Simulation summary

With DD-PBE0 on HSE06 geometries, we obtain for a native O interstitial neighboring O-site Cl in monoclinic ZrO2 (charge -2, spin 1/2, on the O site with 3 Zr at a mean 2.09 Å, about C1 symmetry, nucleus: Zr with 7 O at 2.05 to 2.28 Å, 5.63 Å from the atom with the most spin) (remark: hardly checked against measurements for such a metal; much of the isotropic part may be the PAW potential's error; the isotropic part is numerically unsure by about 3 MHz; the orbital term is left out, and may be large; the isotropic part lacks core polarization) an isotropic ⁹¹Zr hyperfine coupling a of -5.11 MHz.